First-principles data

compound & symmetry & system & functional & lowest q = 0 optical phonon frequency ν$_{opt}$ (minus sign if imaginary) [cm^-1] \\
\hline
Ca$_{3}$PBi & Pm-3m, cubic & - & GGA-PBEsol & 19.53 \\
Sn$_{5}$Ge$_{2}$Si$_{5}$ & P3m1, trigonal & - & PET-OMat-S (machine-learned potential) & 28.18 \\
Al$_{5}$CoWTi & P4/mmm, tetragonal & - & LDA & 84.31 \\
SnGeSe$_{2}$ & - & ultrathin sheet & GGA-PBE & 55.40 \\
NbScY$_{2}$ & Pmm2, orthorhombic & - & PET-MAD-S 1.6 (machine-learned potential) & 70.77 \\
Ta$_{3}$HfC$_{4}$ & Pm-3m, cubic & - & vdW-DF-cx & 147.0 \\
NiCo$_{4}$Si$_{10}$ & C2/m, monoclinic & - & PET-OMat-S (machine-learned potential) & 119.7 \\
Zr4SiO10 & R-3m & - & SevenNet-l3i5 (machine-learned potential) & -425.6 \\
BaSnN3 & Pm-3m & at 6 GPa & PET-MAD-S 1.6 (machine-learned potential) & 135.8 \\
zinc blende SiGe & - & -1.6% biaxial strain in the (110) plane & PET-MAD-S 1.6 (machine-learned potential) & 416.3 \\
HfFeLa$_{2}$S$_{6}$ & Fm-3m, cubic & - & SevenNet-0 (machine-learned potential) & -152.9 \\
Al2PSb & P-4m2 & - & MACE-MPA-0+D3(BJ) (machine-learned potential) & 100.3 \\
Li2AuSb & F-43m & - & PBE+D3(BJ) & 101.2 \\
Sc$_{2}$LuN$_{3}$ & Immm, orthorhombic & - & r²SCAN & 176.7 \\
AuIn$_{2}$Cl$_{3}$ & P-3m1, trigonal & - & PET-MAD-S 1.6 (machine-learned potential) & -77.97 \\
CuPbNa$_{2}$Br$_{6}$ & Fm-3m, cubic & - & PET-OMat-S (machine-learned potential) & -77.90 \\